Simulation summary

## tetragonal PbS2 [I4/mcm], +3.6% uniaxial strain along [100]
SCAN+rVV10 results
computed band gap: 0.16 eV

## cubic AlNi2Ta [Fm-3m]
DFT (r2SCAN) results
atomic volume: 13.1 Å³/atom

## hexagonal Ge2SiTi6 [P-62m]
hybrid DFT (HSE06) results
remark: doubtful: it includes the strain energy of another functional's geometry
ΔHf: -0.73 eV/atom

## tetragonal BiHfZn [P4/nmm]
r2SCAN+SOC results
ΔHf: -0.18 eV/atom

## orthorhombic ordered Mo0.5W1.5N [Pmm2]
DFT (r2SCAN) results
atomic volume: 12.0 Å³/atom

## tetragonal CrMo2Ta3 [P4/mmm], on the lattice of Ta3WMo2
DFT (r2SCAN) results
average distance from each atom to its closest neighbor: 2.778 angstrom
mean distance between the chromium site and the 8 closest atoms: 2.749 angstrom

## hexagonal AuCaSb [P6_3mc], -1.2% uniaxial strain along [1-100]
DFT (r2SCAN) results
frequency of the lowest Γ-point optical mode (negative values denote imaginary frequencies): 46.45 cm⁻¹

## orthorhombic AtCl3 [Cmc2_1], +1.8% shear strain between [100] and [001]
rVV10 results
remark: doubtful: it relaxed to a cell whose proportions differ from the given one's by over 8%
frequency of the lowest Γ-point optical mode (negative values denote imaginary frequencies): 39.23 cm⁻¹